Computed values

HSE gives a regular Si-Si bond with added H and OH near the interface of SiO2 on Si0.5Ge0.5(001) strained to Si (in the Si0.5Ge0.5, 1.6 Å away from interface 1) (remark: one site in one model; its rebonding leaves an atom further out short of a bond; its depth differs with its charge; this method missed its lab check) an isotropic Ge-73 hyperfine coupling constant of the atom with the largest spin density, charge state +1 of -98.5 MHz.